Computed values

Q: What does PBEsol give for TaSiC2 (P3m1, trigonal) (-1.2% uniaxial strain along [0001])?
A: The D(E) averaged from about 0.2 eV below to about 0.2 eV above E_F is 0.263 states/eV per atom, the E_strain is 1.820 meV per atom and the uniaxial tensile stress (negative in compression) is -4.056 GPa.

Task: estimate the PBE result for Hf3N2O3 (Cmcm, orthorhombic) (-2.25% uniaxial strain along [100]).
Answer: computed direct band gap 3.522 eV

Q: What does r2SCAN give for BeZn3Te4 (R3m, rhombohedral)?
A: The m_h* (harmonic average over directions) is 0.263 mₑ.

Q: What does PBE+D3(BJ) give for Hg2ZnSe3 (C2, monoclinic)?
A: The length of lattice vector a is 6.887 Å, the lattice parameter b is 4.395 Å, the lattice constant c is 9.653 Å, the density is 8.012 g/cm³, the average nearest-neighbor distance is 2.510 Å and the conventional unit cell angle β is 93.51 °.

Q: What does MACE-MPA-0+D3(BJ) (machine-learned potential) give for La4Y2O9 (C2/m, monoclinic) (-2.25% biaxial strain in the (100) plane, other dimensions held)?
A: The E_strain is 15.04 meV per atom and the average in-plane normal stress (+ tensile, − compressive) is -7.487 GPa.

Task: estimate the PET-OMat-S (machine-learned potential) result for Ru2Co3Cu5 (P-6m2).
Answer: single-crystal elastic constant C44 62.52 GPa, ν_H 0.296, polycrystalline longitudinal sound velocity 5.272 km/s, polycrystalline transverse sound velocity 2.837 km/s and θ_D from elastic constants 411.7 K

Task: estimate the PBEsol result for Ba2ZrSnO6 (P4/mmm).
Answer: enthalpy of formation -2.9 eV per atom

Task: estimate the PET-OMat-S (machine-learned potential) result for Nb3Ir3SnGeSi2 (Pm, monoclinic) (remark: without LO-TO splitting).
Answer: maximum zone-center phonon frequency (no LO-TO splitting) 450 cm⁻¹